DFT results

r2SCAN ΔSCF predicts that a Zn atom (with a share of the trapped electrons; neighbours O at 1.90, 2.10 and 2.15 Å; nearest metal Zn at 2.37 Å; 1.97 Å from the defect) at an O vacancy holding one H (charge -1; as H on metal; the missing O was bonded to 4 Zn; nearest metals Zn at 1.8 Å, Zn at 1.8 Å, Zn at 2.0 Å, Zn at 2.2 Å and Ga at 3.1 Å) in a-Ga-Zn-O (cation ratio Ga:Zn = 1:2) (remark: not checked against measurements; a learned potential made the glass; it may ionize in a larger cell; metals trap two of the electrons, and in HSE06 such forms are almost never as stable as charge +1; without the cell's charged background, about 0.2 eV higher per unit of positive charge) has a Zn 2p BE shift vs. mean Zn BE of the defect-free film of -0.44 eV.